Calculated properties

crystal & symmetry & method & result \\
\hline
Co$_{2}$MnO$_{6}$ & No. 64 & r²SCAN+U+rVV10 & Bader volume averaged over Co sites 6.7 Å^3; Bader volume averaged over Mn sites 6.7 Å^3; Bader volume averaged over O sites 12.0 Å^3 \\
MgTi$_{2}$Ga$_{2}$ & No. 127 & DFT-r2SCAN & imaginary part of the dielectric constant due to interband transitions at 0.5 eV 45; imaginary part of the dielectric constant due to interband transitions at 0.75 eV 42; imaginary part of the dielectric constant due to interband transitions at 1 eV 41; imaginary part of the dielectric constant due to interband transitions at 1.25 eV 35; imaginary part of the dielectric constant due to interband transitions at 1.5 eV 28; imaginary part of the dielectric constant due to interband transitions at 2 eV 17 \\
Zr$_{5}$C$_{4}$O & No. 71 & DFT-r2SCAN & reflectivity at 450 nm 36 %; reflectivity at 550 nm 26 %; reflectivity at 633 nm 26 %; reflectivity at 650 nm 28 % \\
Ti$_{2}$Ta$_{4}$C$_{3}$As$_{3}$ & No. 15 & DFT-r2SCAN & average QTAIM charge of Ti 1.56 e; average QTAIM charge of Ta 1.64 e; average QTAIM charge of C -2.01 e; average QTAIM charge of As -1.21 e \\
Ca$_{2}$RhGa$_{7}$ & No. 115 & DFT-r2SCAN & formation enthalpy -0.49 eV/atom \\
Mg$_{6}$CuIn$_{3}$ & No. 11 & DFT-r2SCAN & N_3d(E$_{F}$) of Cu in states/(eV·Cu atom) 0.058; N_5s(E$_{F}$) of In in states/(eV·In atom) 0.091; N_5p(E$_{F}$) of In in states/(eV·In atom) 0.56 \\
La$_{11}$Pd$_{4}$Al$_{9}$ & No. 65 & DFT-r2SCAN & V$_{zz}$ at the Pd nucleus 17.9 ×10²¹ V/m²; asymmetry parameter η of the Pd EFG tensor 0.50; abs(C$_{Q}$) for Pd 286 MHz; highest Pd NQR frequency 82.2 MHz \\
MnPt$_{5}$Sn & No. 123 & DFT-r2SCAN & average QTAIM charge of Mn 1.14 e; average QTAIM charge of Pt -0.44 e; average QTAIM charge of Sn 1.07 e \\
SrCu$_{4}$Bi & No. 216 & DFT-r2SCAN & perceptual lightness L* 79; CIE a* -5; b* value -4; CIELAB chroma C* 6 \\
ZnCr4Se8 & F-43m & DFT-r2SCAN & volume 21.2 Å^3/atom \\
LaFe$_{2}$Si$_{2}$ & No. 139 & DFT-r2SCAN & real part of the dielectric function at 633 nm 4.6; imaginary dielectric function ε$_{2}$(633 nm) 18 \\
CoInF$_{6}$ & No. 2 & r²SCAN+U & total magnetic moment per atom 0.00 μ_B/atom \\
Sc4AsTe2S & P2/m & DFT-r2SCAN & Bader volume averaged over Sc sites 11.7 Å^3; Bader volume averaged over As sites 30.5 Å^3; Bader volume averaged over Te sites 36.4 Å^3; Bader volume averaged over S sites 26.7 Å^3 \\
Sm4O4Se3 & Amm2 & DFT-r2SCAN & electron effective mass along a 0.089 m_0; electron effective mass along b 1.8 m_0; m$_{e}$*[001] 4.0 m_0 \\
La$_{3}$Rh$_{4}$Ga$_{2}$Si$_{2}$ & No. 71 & DFT-r2SCAN & electron occupation of the 4s subshell per gallium atom 1.1; centre of gravity of the occupied Ga 4s states with respect to the Fermi energy -6.44 eV; electron occupation of the 4p subshell per gallium atom 2.1; centre of gravity of the occupied Ga 4p states with respect to the Fermi energy -2.10 eV; electron occupation of the 3p subshell per silicon atom 2.7; centre of gravity of the occupied Si 3p states with respect to the Fermi energy -3.73 eV \\
Ba$_{3}$Ag$_{3}$InTe$_{6}$ & No. 36 & r²SCAN+rVV10 & bulk modulus 35 GPa \\